Calculated properties

Compound & Space group & System & Functional & Remark & Energy of formation [eV] \\
\hline
Hf$_3$ZrS$_7$Te & No. 6 & neutral sulfur self-interstitial (S$_{\mathrm{i}}$), 24-atom cell, from the pure elements & LDA & doubtful: it includes the strain energy of another functional's geometry & 0.15 \\